Computed values

## lanthanum rhodium gallium antimonide (LaRh₂GaSb) in P4/nmm, tetragonal
DFT (r2SCAN) results
Re ε_r at 633 nm wavelength: 2.1
absorptive part ε_2 of the complex permittivity for 633 nm light: 16

## samarium nickel germanide (SmNiGe) in Pnma, orthorhombic
DFT (r2SCAN) results
Re ε_r at 633 nm wavelength: 4.2
absorptive part ε_2 of the complex permittivity for 633 nm light: 14

## intermetallic CoNi₂ in I4₁/amd, tetragonal
DFT (r2SCAN) results
Re ε_r at 633 nm wavelength: -12
absorptive part ε_2 of the complex permittivity for 633 nm light: 24

## Sr5LaIn6 in Cmmm
DFT (r2SCAN) results
Re ε_r at 633 nm wavelength: -7.9
absorptive part ε_2 of the complex permittivity for 633 nm light: 18

## palladium copper germanide (Pd₆Cu₅Ge) in Immm, orthorhombic
DFT (r2SCAN) results
Re ε_r at 633 nm wavelength: -9.6
absorptive part ε_2 of the complex permittivity for 633 nm light: 17

## calcium rhodium gallium phosphide (Ca₂Rh₅GaP₂) in P4/mbm, tetragonal
DFT (r2SCAN) results
Re ε_r at 633 nm wavelength: 1.5
absorptive part ε_2 of the complex permittivity for 633 nm light: 18

## hafnium gold silicide (HfAuSi) in Pnma, orthorhombic
DFT (r2SCAN) results
Re ε_r at 633 nm wavelength: 11
absorptive part ε_2 of the complex permittivity for 633 nm light: 22

## platinum silver boride (Pt₃AgB) in R3̄m, rhombohedral
DFT (r2SCAN) results
Re ε_r at 633 nm wavelength: -7.0
absorptive part ε_2 of the complex permittivity for 633 nm light: 15